TiF2Br2 (Cmmm), biaxially strained by +0.8% in the (010) plane by PBE+D3(BJ) (remark: without LO-TO splitting) => highest Γ-point phonon frequency 393 cm⁻¹
Al3Ag (Cmmm), +1.6% [010] uniaxial strain by DFT-PBEsol => cell volume per atom 16 Å3/atom